Calculated properties

At the r²SCAN+rVV10 level, a single Ti adatom on monolayer h-BN under 1.5% of biaxial tension shows a distance to the nearest N atom (at the easiest hop's saddle) of 2.38 Å, a height above the clean surface's outermost atom (at the easiest hop's saddle) of 2.33 Å, a Bader charge (at the easiest hop's saddle) of 0.33 e and a magnitude of its Hirshfeld spin moment (at the easiest hop's saddle) of 3.37 μB.
At the HSE06-D3(BJ)//r²SCAN+rVV10 with a CCSD(T) cluster correction level, the etch step (*O)SiF3 + NH3(g) → *OH + SiF3(NH2)(g) (NH3 breaking the last Si-O back bond; once the site has reacted with 1 HF) on hydroxylated (0001) surface of α-quartz SiO₂ with 9.7 geminal Si-OH groups per nm² (cell area 1.44 nm²) (remark: r2SCAN+rVV10 missed its lab check on barriers; a higher saddle may lie on the way) shows a reverse barrier (from the adsorbed products) of 0.65 eV.